Within MACE-MPA-0 (machine-learned potential), Li2CdSnBr6 (space group R3) (+1.5% biaxial strain in the (10-10) plane) is found to have an energy difference ΔE with respect to the unstrained lattice of 1.399 meV per atom and an average in-plane normal stress (+ tensile, − compressive) of 0.507 GPa. Within r2SCAN meta-GGA, Cu2MnSiS3Te (space group Cm, No. 8) (remark: not the ground state) is found to have a min. optical phonon freq. at Γ (imag. as negative) of 60.00 cm⁻¹. Within HSE06 hybrid DFT, GaAl4Sb5 (space group I-4, No. 82) is found to have a calculated E_g of 1.68 eV. When Al0.8Ga0.2Sb (alloy, F-43m) is measured, the band gap is 1.49 eV (300 K, cast ingot, p-type 8.6e17 to 2.8e18 cm-3, optical). Within rev-vdW-DF2, Al2Ga2S5Se (space group C2, No. 5) (remark: doubtful: it includes the strain energy of another functional's geometry) is found to have a formation energy from the elements of -0.86 eV atom⁻¹.